Computed values

DFT (r2SCAN) gives CoPt3 [Cmmm] an electrons per atom (filled shells, Co 3d) of 7.6, a band centre from the Fermi level (filled shells, Co 3d) of -2.74 eV, an electrons per atom (filled shells, Pt 5d) of 9.0 and a band centre from the Fermi level (filled shells, Pt 5d) of -3.67 eV. r²SCAN+rVV10 predicts that KTlAgCl6 [C2] has an electrons per atom (filled shells, K 3p) of 6.0, a band centre from the valence band top (filled shells, K 3p) of -11.77 eV, an electrons per atom (filled shells, Tl 6s) of 1.0, a band centre from the valence band top (filled shells, Tl 6s) of -6.31 eV, an electrons per atom (filled shells, Tl 6p) of 1.3 and an electrons per atom (filled shells, Ag 4d) of 9.5. DFT (r2SCAN) predicts that CoGa2Al6 [P-62m] has an electrons per atom (filled shells, Al 3p) of 2.0 and a band centre from the Fermi level (filled shells, Al 3p) of -4.33 eV. DFT (r2SCAN) gives TaVIrPt [Pmmm] an electrons per atom (filled shells, Ta 5d) of 4.0, a band centre from the Fermi level (filled shells, Ta 5d) of -3.24 eV, an electrons per atom (filled shells, V 3d) of 3.8, a band centre from the Fermi level (filled shells, V 3d) of -1.98 eV, an electrons per atom (filled shells, Ir 5d) of 7.9 and a band centre from the Fermi level (filled shells, Ir 5d) of -3.51 eV. DFT (r2SCAN) predicts that Sr4Hf3SnO12 [P-1] has an electrons per atom (filled shells, Hf 5d) of 1.8, a band centre from the valence band top (filled shells, Hf 5d) of -2.64 eV, an electrons per atom (filled shells, Sn 5s) of 0.6, a band centre from the valence band top (filled shells, Sn 5s) of -6.06 eV, an electrons per atom (filled shells, Sn 5p) of 0.9 and a band centre from the valence band top (filled shells, Sn 5p) of -3.55 eV. DFT (r2SCAN) predicts that Dy2HfS5 [Pnma] has an electrons per atom (filled shells, Dy 5d) of 1.8, an electrons per atom (filled shells, Hf 5d) of 2.6, an electrons per atom (filled shells, S 3p) of 4.7 and a band centre from the valence band top (filled shells, S 3p) of -2.60 eV. DFT (r2SCAN) gives D022 NbPd3 [I4/mmm] an electrons per atom (filled shells, Nb 4d) of 4.0, a band centre from the Fermi level (filled shells, Nb 4d) of -3.07 eV, an electrons per atom (filled shells, Pd 4d) of 9.2 and a band centre from the Fermi level (filled shells, Pd 4d) of -3.52 eV. DFT (r2SCAN) predicts that Mg3Zn7Al2 [R-3m] has an electrons per atom (filled shells, Zn 3d) of 10, a band centre from the Fermi level (filled shells, Zn 3d) of -8.13 eV, an electrons per atom (filled shells, Al 3p) of 3.2 and a band centre from the Fermi level (filled shells, Al 3p) of -4.13 eV. r²SCAN+U predicts that Li3Mn5Cr3O16 [Cm] has an electrons per atom (filled shells, Mn 3d) of 4.8, a band centre from the valence band top (filled shells, Mn 3d) of -4.66 eV, an electrons per atom (filled shells, Cr 3d) of 4.1, a band centre from the valence band top (filled shells, Cr 3d) of -2.17 eV, an electrons per atom (filled shells, O 2p) of 5.0 and a band centre from the valence band top (filled shells, O 2p) of -3.63 eV. r²SCAN+U predicts that FeAsO4 [I-4] has an electrons per atom (filled shells, O 2p) of 5.0 and a band centre from the valence band top (filled shells, O 2p) of -2.11 eV. DFT (r2SCAN) gives Sm2Co5Ga2 [R-3m] an electrons per atom (filled shells, Ga 4p) of 2.4 and a band centre from the Fermi level (filled shells, Ga 4p) of -3.30 eV. DFT (r2SCAN) predicts that Ta3PdN [Cmcm] has an electrons per atom (filled shells, Ta 5d) of 3.8, a band centre from the Fermi level (filled shells, Ta 5d) of -2.83 eV, an electrons per atom (filled shells, Pd 4d) of 9.1, a band centre from the Fermi level (filled shells, Pd 4d) of -4.09 eV, an electrons per atom (filled shells, N 2p) of 4.0 and a band centre from the Fermi level (filled shells, N 2p) of -6.82 eV.